Computed values

compound  symmetry  theory  EFG tensor eigenvalue Vzz for Ba [×10²¹ V/m²]  EFG asymmetry (Ba)  modulus of the barium nuclear quadrupole coupling e²Qq/h [MHz]  highest-frequency Ba NQR line [MHz]
orthorhombic BaCu₅As₃  Cmcm  DFT (r2SCAN)  2.24  0.71  12.8  6.90